{"formula": "Zn2SnSiAs4", "sg": "#121", "case": "(114) slab", "xc": "r²SCAN+rVV10", "remark": "may be polar", "E_surf [J m⁻²]": 0.9}
{"formula": "Ti3Ta2V4WO20", "sg": "Cmm2", "xc": "r²SCAN+U", "remark": "the magnetic order is undecided", "magnetic moment per atom [μB/atom]": 0.1}
{"formula": "Ga3GeCN3", "sg": "#31", "xc": "r2SCAN", "magnetic moment per atom [μB/atom]": 0.0}
{"formula": "BeAl2Si3O10", "sg": "#2", "xc": "r2SCAN", "formation enthalpy [eV/atom]": -3.0}
{"formula": "GeV(BO3)2", "sg": "R-3", "xc": "r²SCAN+U", "V/N [Å³ per atom]": 9}
{"formula": "Hf4ZrAl3C7", "sg": "#156", "case": "spin-orbit: if heavy", "xc": "the Boltzmann equation for a metal (r²SCAN, scaled by Ziman's formula, with PBEsol's spin-orbit correction)", "electrical resistivity due to phonon scattering at 77 K in the Ziman approximation, using r2SCAN with any correction for spin-orbit interaction [uOhm cm]": 2.37}
{"formula": "Zr6ReOs2", "sg": "#63", "xc": "revTPSS", "magnetic moment per atom [μB/atom]": 0.0}
{"formula": "Ga4SnS4", "sg": "#205", "case": "(210) slab", "xc": "r2SCAN", "E_surf [J m⁻²]": 0.7}